beta-Ga2O3 (space group C2/m), N on O's site next to interstitial H, in its lowest form at each charge by hybrid DFT (HSE06) (remark: the pair may not be bound; not checked against measurements) => ΔV$_{rel}$ (q = +3, E$_F$ = E$_V$) 7.9 Å3, V$_{rel}$ (q = +3, E$_F$ = CBM) 30.1 Å3